Computed values

Q: What does DFT (r2SCAN) give for InHf₄GeN₂ [P6̄m2, hexagonal] (with the lattice vectors of Hf₄InSnN₂)?
A: The mean nearest-neighbor separation is 2.458 angstrom and the average nearest-neighbor distance at the 12-coordinate Ge site is 3.060 angstrom.

Task: estimate the PET-OMAD-S (machine-learned potential) result for In₂BaS₂Se₂ [Cccm, orthorhombic].
Answer: atomic volume 29.2 A^3/atom

Task: estimate the HISS result for TiHf₂CN [R3m, rhombohedral].
Answer: theoretical bandgap 0.00 eV

Q: What does DFT (r2SCAN) give for SnIn₄ [C2/m, monoclinic] (-1.5% (001) biaxial strain)?
A: The (001) out-of-plane strain is 1.890 %.

Q: What does RPA@r2SCAN give for V2Ir3Sn [P4/mmm]?
A: The formation energy per atom is -0.36 eV/atom.

Task: estimate the vdW-DF2 result for InAu₄Ag₂ [Cm, monoclinic].
Answer: atomic volume 21.2 A^3/atom

Task: estimate the MS-B86bl result for AlCuRh₂ [P4mm, tetragonal].
Answer: formation energy per atom -0.34 eV/atom

Task: estimate the DFT-PBEsol result for AgYCaSrSe₄ [P2/m, monoclinic] (+0.8% (001) biaxial strain).
Answer: strain energy Es 0.885 meV/atom and mean biaxial stress (tension positive) 0.696 GPa